Calculated properties

Within DFT (PBEsol), Pb<sub>2</sub>CuIn intermetallic (P4/mmm) (on the lattice of Pt2CuIn) is found to have a compression modulus of 380 GPa.
the scandium aluminum nitride Sc<sub>3</sub>Al<sub>2</sub>N<sub>5</sub> (Immm) was studied in PET-OMat-S (machine-learned potential), where its compression modulus equals 210 GPa.
LaHg3 (Pm-3m) was studied in PET-OMAD-S (machine-learned potential), where its compression modulus equals 48 GPa.
Ni<sub>3</sub>Cu<sub>3</sub>Sn<sub>2</sub> intermetallic (Pmm2) was studied in MACE-MPA-0 (machine-learned potential), where its compression modulus equals 132 GPa.